Calculated properties

crystal, symmetry, theory, remark, energy of mixing from YPO4 and YAsO4 in the P6222 structure [meV/atom]
Y3AsP2O12, C222, LDA, doubtful: it includes the strain energy of another functional's geometry, 1.544